Q: What does r²SCAN+rVV10 give for the etch step (*Si)2SiCl2 + Cl2(g) → (*Si)SiCl3 + *SiCl (Cl2 breaking the Si-Si back bond; once the site has reacted with 1 HCl) on H-terminated Si(100)-(2×1), one H per dimer atom (1.18 nm² cell) (remark: not checked against measurements)?
A: The adsorption energy before reaction (negative if bound) is -0.25 eV, the reaction energy referenced to the separated reactants is -2.18 eV and the reaction energy relative to the separated reactants, at the most favorable site found is -2.53 eV.

Q: What does ωB97M-V//r²SCAN+rVV10 give for the reaction Hf-O-H* + Sn(NMe2)4 → Hf-O-Sn(NMe2)3* + HNMe2 (next cycle's ligand exchange; following O-H* + HfCl4 → O-HfCl3* + HCl and then O-HfCl3* + H2O → O-HfCl2(OH)* + HCl and then O-HfCl2(OH)* + H2O → O-HfCl(OH)2* + HCl and then O-HfCl(OH)2* + H2O → O-Hf(OH)3* + HCl; the grafted Hf is bonded to one O and one OH of the surface) on α-cristobalite SiO<sub>2</sub>(101) with 4.9 single Si-OH groups per nm² (1.63 nm² cell) (remark: not checked against measurements)?
A: The adsorption energy before reaction (negative if bound) is -1.56 eV, the net reaction energy including product desorption, from separated reactants to separated products is -1.09 eV, the overall reaction energy at the best site found, separated reactants to separated products is -1.40 eV, the energy change from separated reactants to products still adsorbed on the surface is -2.34 eV and the desorption energy of the gas-phase product is 1.25 eV.